Calculations on SrAl2SiS6 (C2/c) with r²SCAN+rVV10 yield an electron DOS mass m_de of 1.2 m0, a N_c at room temperature of 3.4e+19 cm^-3, a ΔE to next CB of 0.47 eV, an effective hole mass of 1.1 m0, a hole DOS effective mass of 1.3 m0 and a 300 K effective density of valence-band states N_V of 3.6e+19 cm^-3. Calculations on LiLa4PdO8 (Cmmm) with DFT-r2SCAN yield an electron DOS mass m_de of 5.2 m0, a N_c at room temperature of 3e+20 cm^-3, an energy difference from the first conduction band to the next with the same spin of 2.34 eV, an effective hole mass of 15 m0, a hole DOS effective mass of 17 m0 and a 300 K effective density of valence-band states N_V of 1.7e+21 cm^-3. Calculations on Sr3BiO3Cl3 (No. 62) with DFT-r2SCAN yield an electron DOS mass m_de of 9.2 m0, a N_c at room temperature of 7e+20 cm^-3, a ΔE to next CB of 0.00 eV, an effective hole mass of 14 m0, a hole DOS effective mass of 9.9 m0 and a 300 K effective density of valence-band states N_V of 7.8e+20 cm^-3. With DFT-r2SCAN, we obtain for Rb3NdV2O8 (P-3m1) an electron DOS mass m_de of 2.4 m0, a N_c at room temperature of 9.1e+19 cm^-3, a ΔE to next CB of 0.00 eV, an effective hole mass of 4.7 m0, a hole DOS effective mass of 12 m0 and a 300 K effective density of valence-band states N_V of 1.1e+21 cm^-3. With DFT-r2SCAN, we obtain for the rubidium tantalum vanadium oxide RbTaV2O8 (No. 62) an electron DOS mass m_de of 7.2 m0, a N_c at room temperature of 4.9e+20 cm^-3, a ΔE to next CB of 0.00 eV, an effective hole mass of 11 m0, a hole DOS effective mass of 16 m0 and a 300 K effective density of valence-band states N_V of 1.7e+21 cm^-3. Calculations on the sodium indium oxide Na5InO4 (No. 61) with DFT-r2SCAN yield an electron DOS mass m_de of 0.38 m0, a N_c at room temperature of 5.9e+18 cm^-3, a ΔE to next CB of 1.43 eV, an effective hole mass of 39 m0, a hole DOS effective mass of 24 m0 and a 300 K effective density of valence-band states N_V of 2.9e+21 cm^-3. With r²SCAN+rVV10, we obtain for ordered CuIn0.5Ga0.5Te2 (No. 82) an electron DOS mass m_de of 0.072 m0, a N_c at room temperature of 4.9e+17 cm^-3, a ΔE to next CB of 0.68 eV, an effective hole mass of 0.47 m0, a hole DOS effective mass of 1.3 m0 and a 300 K effective density of valence-band states N_V of 3.6e+19 cm^-3. Calculations on LiBr·H2O (No. 63) with DFT-r2SCAN yield an electron DOS mass m_de of 0.40 m0, a N_c at room temperature of 6.3e+18 cm^-3, a ΔE to next CB of 1.66 eV, an effective hole mass of 1.5 m0, a hole DOS effective mass of 3.9 m0 and a 300 K effective density of valence-band states N_V of 1.9e+20 cm^-3.